Computed values

1. Sc4InBiO (P21/m), neutral Sc vacancy (site 3 of 3), 28-atom cell: GGA-PBEsol (remark: doubtful: it relaxed to a cell whose proportions differ from the given one's by over 8%) density of states within about 0.4 eV of the Fermi level 0.724 states/eV per atom
2. orthorhombic Cu-Ag-Sn compound Cu3Ag3Sn2 (Pmm2): HSE06 hybrid DFT density of states within about 0.4 eV of the Fermi level 0.213 states/eV per atom
3. HfZrTaSi6 (P2): DFT-LDA density of states within about 0.4 eV of the Fermi level 0.294 states/eV per atom
4. rhombohedral Ta-Fe-Co compound Ta2Fe3Co (R-3m): HSE06 hybrid DFT density of states within about 0.4 eV of the Fermi level 0.585 states/eV per atom, spin polarisation near the Fermi level 51.65 %, largest spin moment on one atom 3.094 μB
5. W4Ni11Pt (I-42m): r2SCAN meta-GGA density of states within about 0.4 eV of the Fermi level 0.383 states/eV per atom
6. orthorhombic Ba-Ca-Au compound BaCa2Au2 (Cmc21), La atom occupying a Ba lattice site (LaBa), on 1 of 6 sublattice sites: r2SCAN meta-GGA density of states within about 0.4 eV of the Fermi level 0.702 states/eV per atom
7. trigonal HfB2 (hafnium boride) (P-3m1): HISS density of states within about 0.4 eV of the Fermi level 0.074 states/eV per atom
8. tetragonal Fe-Co-Pd-Ni compound Fe5Co2Pd2Ni (P4/mmm), Cr atom occupying a Fe lattice site (CrFe) (next to 4 Co, 4 Fe and 4 Pd), doped with 4% chromium: r2SCAN meta-GGA density of states within about 0.4 eV of the Fermi level 0.633 states/eV per atom, spin polarisation near the Fermi level -53.00 %, net spin moment of the cell 101.7 μB, largest spin moment on one atom 3.243 μB
9. monoclinic Mn-Fe-Co compound Mn3Fe4Co (C2/m): r²SCAN+rVV10 (remark: doubtful: the cell may not be fully relaxed) density of states within about 0.4 eV of the Fermi level 0.839 states/eV per atom, spin polarisation near the Fermi level -45.82 %, largest spin moment on one atom 3.517 μB
10. MgZrIrCo (F-43m), Pt substituting for Co, 1 in 8: DFT-LDA density of states within about 0.4 eV of the Fermi level 0.515 states/eV per atom, largest spin moment on one atom 0.027 μB
11. Ge2Si13C (Cm): GFN1-xTB (tight binding) density of states within about 0.4 eV of the Fermi level 0.092 states/eV per atom
12. monoclinic Y-Ir-Pd compound Y3Ir2Pd (C2/m), Pt atom occupying a Pd lattice site (PtPd), on 1 of 4 sublattice sites: HSE06 hybrid DFT density of states within about 0.4 eV of the Fermi level 0.343 states/eV per atom